At the PBEsol on HSE06 geometries level, the B-Ge pair (B_Si–Ge_Si) in 4H-silicon carbide (4H polytype, charge 0, spin 1/2, on the hexagonal site of Si and the hexagonal site of Si, about C1 symmetry, nucleus: C with 4 Si at 1.89 to 1.90 Å, 2.96 Å from the atom with the most spin) shows an isotropic ¹³C hyperfine coupling constant of 8.85 MHz, a ¹³C anisotropic hyperfine parameter b (A∥ = a + 2b) of 6.46 MHz and a Voronoi spin population of the atom of 0.059 electrons.
At the r2SCAN on HSE06 geometries level, the N-Si pair (N_C–Si_C) in cubic diamond (carbon) (charge 0, spin 1/2, about Cs symmetry, nucleus: C with 4 C at 1.53 to 1.55 Å, 2.34 Å from the atom with the most spin, mean of 2 alike) (remark: in a test radical the isotropic part was over 25% off the all-electron value) shows an isotropic ¹³C hyperfine coupling constant of 41.3 MHz and a ¹³C anisotropic hyperfine parameter b (A∥ = a + 2b) of 3.39 MHz.